Ge(111) with one F bonded to every outermost Ge atom, etch step Cl2(g) → Cl (on a further Ge) + Cl (on a further Ge), with the surface's Ge-Ge and Ge-Ge parted, and Ge-F formed (the first reaction of Cl2 near the Ge-Ge back bond of (*Ge)GeF3; once the site has reacted with 2 F2), 1.25 nm^2 surface supercell by r²SCAN+rVV10 (remark: not checked against measurements; an adsorbed atom starts beneath the surface) -> binding energy of the reactant on the surface before reaction (negative if bound) -0.29 eV
β-Si3N4(0001) with 6.0 NH2 and 6.0 NH per nm², reaction N-SiH3* + N2H4 → N-SiH2(NHNH2)* + H2 (co-reactant's ligand exchange; following N-H* + SiH3(NiPr2) → N-SiH3* + HNiPr2; the grafted Si is bonded to one NH of the surface), 1.50 nm² cell by r²SCAN+rVV10 (remark: not checked against measurements) -> reactant E_ad (negative for exothermic adsorption) -0.43 eV, energy of the separated products relative to the separated reactants -0.46 eV, ΔE from infinitely separated reactants to infinitely separated products for the best of the sites tested -0.67 eV, relative energy of the adsorbed product state before desorption (separated reactants = 0) -0.52 eV, ΔE for desorption of the volatile product 0.06 eV
α-cristobalite SiO2(101) with 4.9 single silanols per nm², reaction O-B(NMe2)2* + H2O → O-B(NMe2)(OH)* + HNMe2 (co-reactant's ligand exchange; following O-H* + B(NMe2)3 → O-B(NMe2)2* + HNMe2; the grafted B is bonded to one O of the surface), 1.63 nm² cell by r²SCAN+rVV10 (remark: not checked against measurements) -> reactant E_ad (negative for exothermic adsorption) -0.77 eV, energy of the separated products relative to the separated reactants -0.25 eV, ΔE from infinitely separated reactants to infinitely separated products for the best of the sites tested -0.58 eV, relative energy of the adsorbed product state before desorption (separated reactants = 0) -0.94 eV, ΔE for desorption of the volatile product 0.70 eV
Si(111), with one Br on each top Si atom, etch step (*Si)3SiBr + HF(g) → (*Si)2SiBrF + *SiH (HF breaking the Si-Si back bond), 1.15 nm² cell by HSE06-D3(BJ)//r²SCAN+rVV10 (remark: not checked against measurements) -> initial-state adsorption energy E_ad (negative for binding) -0.17 eV, net energy change from non-interacting reactants to product at the preferred site among those tested 0.78 eV
clean (110) surface of GaAs, reaction H2Se(g) → SeH* + H* (dissociative adsorption; SeH goes to the Ga atom and H to the As atom) at two bonded surface atoms (bare Ga and bare As), periodic surface cell, 1.35 nm² by rev-vdW-DF2//r²SCAN+rVV10 (remark: not checked against measurements) -> pre-reaction adsorption energy, negative when bound -0.77 eV, reaction energy from separated reactants to product -0.94 eV
bare (-111) surface of monoclinic HfO2, etch step *HfBr + HBr(g) → *HfBr-Br + H (on 1 O), where Br is shared with Hf (HBr splitting its H-Br bond; once the site has reacted with 1 HBr), 1.31 nm^2 surface supercell by RPBE//r²SCAN+rVV10 (remark: not checked against measurements) -> binding energy of the reactant on the surface before reaction (negative if bound) -0.18 eV
CoCl2(10-14), ligand transfer Cl* + H(Me2amd) → Me2amd* + HCl (Me2amd = N,N'-dimethylacetamidinate), which hands Me2amd to a top Co atom (originally bonded to 5 Cl), 1.49 nm² cell by HSE06-D3(BJ)//r²SCAN+rVV10 (remark: not checked against measurements) -> binding energy of the reactant on the surface before reaction (negative if bound) -1.42 eV, reaction energy with products still adsorbed, relative to the separated reactants 0.41 eV
chlorinated α-Al2O3(0001), 5.1 Cl (terminal) and 5.1 OH (bridging) per square nanometre, reaction O-H* + ZrCl4 → O-ZrCl3* + HCl (first ligand exchange), slab area 1.37 nm² per cell by r²SCAN+rVV10 (remark: not checked against measurements) -> reactant E_ad (negative for exothermic adsorption) -0.40 eV, energy of the separated products relative to the separated reactants 1.31 eV, ΔE from infinitely separated reactants to infinitely separated products for the best of the sites tested 1.12 eV, relative energy of the adsorbed product state before desorption (separated reactants = 0) 1.56 eV
H-covered GaN(000-1), reaction AlCH3(g) + H* → AlH(CH3)* (insertion in a surface bond) at a surface N atom, H on three top atoms in four, 1.05 nm² cell by rev-vdW-DF2//r²SCAN+rVV10 (remark: not checked against measurements) -> pre-reaction adsorption energy, negative when bound -1.56 eV, reaction energy from separated reactants to product -2.65 eV
fluorinated β-Ga2O3(010) with 11.6×10¹⁴ F/cm², ligand transfer F* + PCl3 → Cl* + PFCl2, which hands Cl to a top Ga atom (originally bonded to 3 F and 2 O), 1.37 nm^2 surface supercell by r²SCAN+rVV10 (remark: not checked against measurements; the surface is metastable, as it has a lower form) -> binding energy of the reactant on the surface before reaction (negative if bound) -0.86 eV, net reaction energy including product desorption, relative to the separated reactants -0.54 eV, reaction energy with products still adsorbed, relative to the separated reactants -1.16 eV, desorption energy of the gaseous reaction product 0.63 eV, ΔE (separated reactants → separated products, most stable surface structure found) -0.69 eV